Computed values

tetragonal NaCu2VS4 [No. 111] | SCAN | cell volume per atom: 24.2 Å³ per atom
rhombohedral AuCoS2 [No. 166] | PBEsol | lattice parameter a: 3.314 Å | unit-cell edge length c: 20.51 Å | crystallographic density D_x: 8.173 g/cm^3 | average nearest-neighbor distance ⟨d_NN⟩: 2.236 Å
AgCuAlInSe4 [I-4] | MACE-MPA-0 (machine-learned potential) | stiffness matrix element C44: 22.49 GPa | Voigt-Reuss-Hill Poisson ratio ν_VRH: 0.358 | polycrystalline P-wave velocity: 3.737 km/s | isotropic aggregate V_S: 1.758 km/s | Debye characteristic temperature from elastic data: 200.4 K
tetragonal Fe3Co3Pd2 [No. 99], at a pressure of 9 GPa | PBEsol | lattice parameter a: 2.738 Å | unit-cell edge length c: 12.23 Å | crystallographic density D_x: 10.09 g/cm^3 | average nearest-neighbor distance ⟨d_NN⟩: 2.419 Å | min. Fe–1NN distance: 2.339 Å | largest Fe–ligand distance in the first coordination shell: 2.815 Å
NiAu2CuSn4 [C2/m] | PBEsol+DMFT | largest persistent d-electron local moment in the paramagnet: 0.035 μ_B | maximum instantaneous local moment of a d shell: 0.947 μ_B | quasiparticle mass enhancement: 1.056
orthorhombic Ta2Se5 [No. 59], -2% biaxial strain parallel to (001) | GLLB-SC (remark: doubtful) | harmonic mean of the directional hole effective masses: 0.636 m₀
orthorhombic Au2AlGaS4 [No. 23] | PET-MAD-S 1.6+D3(BJ) (machine-learned potential) | E_f: -0.74 eV per atom
rhombohedral TiV2CrN4 [No. 160] | PET-OMat-S (machine-learned potential) | Voigt–Reuss–Hill shear modulus: 123.2 GPa | aggregate Young's modulus Y (VRH): 319.7 GPa | stiffness matrix element C11: 426.2 GPa | stiffness matrix element C12: 167.0 GPa | stiffness matrix element C13: 212.1 GPa | stiffness matrix element C33: 337.1 GPa
monoclinic KAlSeTe [No. 9] | HSE06 | relative energy E_rel (reference: I212121 ordering): -12.63 meV/atom
tetragonal HfTiMoPd [No. 99], +3.6% biaxial strain parallel to (001) | HSE06 | computed energy band gap: 0.00 eV
monoclinic Mg2Ti3O8 [No. 12] | SevenNet-l3i5 (machine-learned potential) | B_0: 139 GPa
trigonal Sn4Pb2STe5 [No. 156], under uniaxial strain of +3% in the [11-20] direction | PBEsol | strain energy per atom: 3.949 meV/atom | uniaxial stress σ (positive in tension): 1.444 GPa